Calculated properties

compound	space group	case	method	mean electron mass [m_e]
antifluorite sodium telluride	-	-1.6% isotropic strain within the (001) plane	GGA-PBE	0.22
rhombohedral ScCuO2	-	-	GGA-PBEsol	0.66
TiSiC2	P-4m2	biaxially strained by +2% in the (110) plane, cell otherwise fixed	GGA-PBEsol	0.50
LiNCO	R3m	-	GGA-PBEsol	0.69
ordered Ga0.5Al0.5N	R-3m	fixed InAlN2 cell	GGA-PBE	0.26
BeHgS2	R3m	+1.2% strain applied along the [0001] axis	GGA-PBE	0.15
beryllium sulfate	I-4	+2.4% isotropic strain within the (001) plane	LDA	0.62
w-aluminum nitride	-	-	r2SCAN+rVV10	0.31
hexagonal sodium antimonide	-	-	revPBE	0.08
Li2CaPbO4	I-42m	-	RPBE	0.64
BeZnS2	P-4m2	+1% strain along the [100] axis, no transverse cell relaxation	GGA-PBEsol	0.41
magnesium oxide	Fm-3m	-	GLLB-SC	0.41